Calculated properties

orthorhombic TlO4Cl [Pnma], (010) surface, 8.6 Å film
functional: HISS
ionization energy: 8.93 eV

Cd2OSe [I-42d], (110) surface, 5.9 Å film
functional: LDA
ionization energy: 5.67 eV